First-principles data

When tungsten mononitride in #186 (initially P63mc) is calculated with LDA, the density of states within about 0.4 eV of the Fermi level is 0.394 states/eV per atom. When indium antimonide in #53 is calculated with optB86b-vdW, the density of states within about 0.4 eV of the Fermi level is 0.528 states/eV per atom. We ran r²SCAN on RuPtAl2 in P4/mmm (P4/mmm order with 67% unlike pairs) and found that its density of states within about 0.4 eV of the Fermi level is 0.170 states/eV per atom. We ran GAM on Y$_{6}$Ir$_{4}$AgAu in #139 (cell parameters taken from Y$_{6}$Cu$_{4}$AgAu) and found that its density of states within about 0.4 eV of the Fermi level is 0.674 states/eV per atom. We ran PBEsol on Ta$_{2}$Nb$_{2}$MoP$_{5}$ in #187 (P-6m2 ordering, 7% unlike pairs) and found that its density of states within about 0.4 eV of the Fermi level is 0.301 states/eV per atom and its energy relative to the P-6m2 order with 13% unlike pairs is -2.898 meV/atom. We ran LDA on ordered Zr$_{0.25}$Ti$_{0.75}$V$_{2}$N in #107 and found that its density of states within about 0.4 eV of the Fermi level is 0.840 states/eV per atom. When WMoC in Pca21 (+1.6% uniaxial strain along [001]) is calculated with r²SCAN+rVV10, the density of states within about 0.4 eV of the Fermi level is 0.497 states/eV per atom, the energy relative to the unstrained cell is 3.921 meV/atom and the uniaxial stress, positive in tension is 6.347 GPa. When Zr$_{4}$Ir$_{3}$RhPt$_{4}$Zn$_{4}$ in #215 is calculated with r²SCAN, the density of states within about 0.4 eV of the Fermi level is 0.528 states/eV per atom. We ran HSE06 on ordered YSn$_{0.75}$Si$_{1.25}$ in #5 and found that its density of states within about 0.4 eV of the Fermi level is 0.339 states/eV per atom. We ran PBEsol on LuAg$_{2}$O$_{4}$ in #88 (cell parameters taken from LuCu$_{2}$O$_{4}$) (remark: doubtful: the cells may be in different spin or electronic states, so their differences needn't come from the stated change) and found that its density of states within about 0.4 eV of the Fermi level is 0.486 states/eV per atom. When Cu$_{2}$Al$_{9}$ in #14 (sheared by +4.5% between the [010] and [100] axes) is calculated with r²SCAN, the density of states within about 0.4 eV of the Fermi level is 0.319 states/eV per atom and the shear stress is 1.524 GPa. When Fe$_{3}$As$_{2}$O$_{8}$ in #2 (+1% equibiaxial strain in (001)) is calculated with PBEsol, the density of states within about 0.4 eV of the Fermi level is 0.527 states/eV per atom, the spin polarisation near the Fermi level is -98.28 %, the largest spin moment on one atom is 3.437 μB, the energy relative to the unstrained cell is 1.221 meV/atom and the mean in-plane stress, positive in tension is 1.568 GPa.